First-principles data

When the (010) surface of Ag2S (Cmcm) is calculated with r²SCAN (remark: on (010), next to Ag and S), the dissociative chemisorption energy of H₂ with fragments on neighbouring sites at the r²SCAN level is 1.13 eV.

When LiReO2F4 (P-421m) is calculated with G₀W₀@r²SCAN, the calculated minimum direct gap minus fundamental gap from G0W0, excluding exciton binding is 0.00 eV.